bare buckled-dimer Si(100), p(2×2) cell, following HBr adsorption to 5.1 × 10¹⁴ molecules cm⁻², removal of one surface atom as SiBr3(g), lateral cell area of 1.18 nm² by rev-vdW-DF2//r2SCAN+rVV10 (remark: not checked against measurements; a rebuilt layer, which a real surface needn't reach; an upper bound) => minimum removal energy over the sites sampled, any ligands coming from the surface 3.08 eV